Calculated properties

Task: estimate the DFT (r2SCAN) result for ordered In$_{0.25}$Al$_{0.75}$Sb (space group P3m1).
Answer: mean atomic volume 31 Å3/atom

Task: estimate the hybrid DFT (HSE06) result for Na$_{2}$RbH$_{3}$ (space group Immm).
Answer: theoretical electronic band gap 4.0 eV

Task: estimate the DFT (PBEsol) result for Bi$_{2}$Sr$_{2}$O$_{7}$ (space group Imma) (under uniaxial strain of -1.6% in the [001] direction).
Answer: lowest optical-branch frequency at the BZ center (negative for an imaginary mode) 35.81 1/cm

Q: What does DFT (PBEsol) give for Ni$_{2}$ZnCa$_{2}$ (space group Immm) (biaxially strained by -0.8% in the (100) plane) (remark: without LO-TO splitting)?
A: The highest-frequency Γ mode without LO–TO splitting is 220 1/cm.

Task: estimate the WC result for InNiAu (space group F$\bar{4}$3m) (using the AuAgIn cell parameters).
Answer: magnetic moment 0.0 μB/atom

Task: estimate the DFT (PBEsol) result for CsZnInBr4Cl2 (space group C2).
Answer: isotropic shear modulus μ (Hill approximation) 6.01 GPa, E$_{VRH}$ 16.02 GPa, highest Γ-point phonon frequency of the simulation cell 240.2 1/cm, energy of mixing ΔE$_{mix}$ (reference states: CsZnInCl$_{6}$ and CsZnInBr$_{6}$, both in space group P312) 0.058 meV/atom, polycrystalline Poisson's ratio ν (Hill average) 0.334 and polycrystalline longitudinal elastic wave velocity v$_{l}$ 2.522 km s⁻¹

Q: What does DFT-LDA give for Zn$_{2}$MgS$_{3}$ (space group P3m1)?
A: The theoretical electronic band gap is 2.0 eV.

Task: estimate the mBEEF result for InAg$_{5}$O$_{4}$ (space group P2/m).
Answer: average DOS within approximately ±0.2 eV of the Fermi level 0.362 states/eV per atom

Task: estimate the MS2 result for Pd$_{2}$LaMgGe (space group I$\bar{4}$m2).
Answer: average DOS within approximately ±0.2 eV of the Fermi level 0.639 states/eV per atom

Task: estimate the hybrid DFT (HSE06) result for Sn$_{2}$AuNi$_{5}$ (space group Amm2) (remark: doubtful: it includes the strain energy of another functional's geometry).
Answer: formation energy -0.1 eV per atom

Q: What does DFT-LDA give for CrIrTe (space group Cmcm)?
A: The average DOS within approximately ±0.2 eV of the Fermi level is 0.398 states/eV per atom.

Q: What does DFT-LDA give for cesium lanthanum indium iodide (CsLaIn2I6) (space group R3)?
A: The theoretical E$_{g}$^dir is 2.042 eV.